Simulation summary

formula, symmetry, expt., method, theoretical band-gap energy [eV]
In5GaS8, "I-4, tetragonal", -, HSE06 hybrid DFT, 0.00
Bi2CuIrO8, "Cmmm, orthorhombic", -, HSE06 hybrid DFT, 0.00
Ag2Ga12Te19, P1, -, r2SCAN+rVV10, 0.91
MgCd2O3, P-3m1, -, HSE06 hybrid DFT, 2.08
Pt2Bi3Sb, "P21, monoclinic", -, HSE06 hybrid DFT, 0.00
C11H9BrN2O2, "P-1, triclinic", -, HSE06 hybrid DFT, 3.89
CaTiTa(PO4)3, "R3c, rhombohedral", -, HSE06 hybrid DFT, 2.04
FeSc2VO6, P1, -, HSE06 hybrid DFT, 1.84
CrNiRh6, "P4/mmm, tetragonal", -, HSE06 hybrid DFT, 0.00
CaLaCrWO6, "Pc, monoclinic", -, HSE06 hybrid DFT, 1.32
PtCuIn, "P4/nmm, tetragonal", -, r2SCAN meta-GGA, 0.00
FrTlI2, "R-3m, rhombohedral", -, HSE06 hybrid DFT, 3.65
germanium tetrahydride, "P212121, orthorhombic", -, HSE06 hybrid DFT, 7.22
γ-uranyl oxide, "I41/amd, tetragonal", UO3 (phase not stated): band gap = 2.3 eV, r2SCAN meta-GGA, 2.21
LiLuPdSi, "F-43m, cubic", -, HSE06 hybrid DFT, 0.69
Na2FeTeO6, "R3, rhombohedral", -, HSE06 hybrid DFT, 1.55